Simulation summary

compound & symmetry & case & theory & remark & result \\
\hline
defect chalcopyrite In2HgTe4 & - & - & PBEsol & - & directionally averaged hole effective mass (harmonic mean) 0.121 m₀ \\
PbFCl & P63/mmc & - & PBE & - & directionally averaged hole effective mass (harmonic mean) 1.058 m₀ \\
ordered GaP0.4As0.4Sb0.2 & I-4m2 & - & LDA & - & directionally averaged hole effective mass (harmonic mean) 0.109 m₀; VRH shear modulus G 45.41 GPa; Hill Young's modulus E_H 113.4 GPa; second-order elastic constant C11 145.7 GPa; second-order elastic constant C12 26.65 GPa \\
ilmenite-type SnMgO3 & - & biaxially strained by -0.5% in the (0001) plane & PBEsol & - & directionally averaged hole effective mass (harmonic mean) 1.775 m₀; E_strain 0.727 meV/atom; average in-plane stress (σ_xx + σ_yy)/2 (tensile > 0) -1.783 GPa \\
TiZrPbCaO6 & Pm & (010) plane strained biaxially by +3%, remaining dimensions unchanged & PBE & doubtful & directionally averaged hole effective mass (harmonic mean) 1.633 m₀ \\
In2GeSiO7 & Cm & - & r2SCAN+D3(BJ)-ATM & doubtful & directionally averaged hole effective mass (harmonic mean) 2.483 m₀ \\
ordered AgAl0.5Ga0.5Te2 & I-4 & - & LDA & - & directionally averaged hole effective mass (harmonic mean) 0.159 m₀ \\
Zn2SnGeN4 & Pc & - & LDA & - & directionally averaged hole effective mass (harmonic mean) 0.350 m₀ \\
GaAlO3 & Cm & +1.5% biaxial strain in the (100) plane & WC & doubtful & directionally averaged hole effective mass (harmonic mean) 3.352 m₀ \\
ordered Cd0.25Hg0.25Zn0.5S & Cm & (100) plane strained biaxially by -3%, remaining dimensions unchanged & AM05 & - & directionally averaged hole effective mass (harmonic mean) 0.327 m₀; E_strain 18.78 meV/atom; average in-plane stress (σ_xx + σ_yy)/2 (tensile > 0) -4.734 GPa \\
Cu7LiO4 & C2/m & - & r2SCAN & doubtful & directionally averaged hole effective mass (harmonic mean) 0.512 m₀ \\
wurtzite MgO & - & external pressure of 1.5 GPa & PW91 & - & directionally averaged hole effective mass (harmonic mean) 0.873 m₀ \\
CdPbSe2 & P3m1 & external pressure of 2 GPa & LAK & doubtful & directionally averaged hole effective mass (harmonic mean) 0.600 m₀ \\
ordered Cd0.375Zn0.625S0.625Se0.375 & Cm & uniaxial [010] strain of +0.8% & PBE & - & directionally averaged hole effective mass (harmonic mean) 0.346 m₀; E_strain 0.189 meV/atom; uniaxial stress σ (positive in tension) 0.506 GPa \\
1T-SnSe2 & P-3m1 & +5.4% shear strain between [1-100] and [0001] & LDA & doubtful & directionally averaged hole effective mass (harmonic mean) 0.998 m₀ \\
ordered Mg0.75Cd0.25Ge0.5Si0.5N2 & P1 & at the lattice parameters of Mg3ZnGe2Si2N8 & mBJ & - & directionally averaged hole effective mass (harmonic mean) 1.317 m₀ \\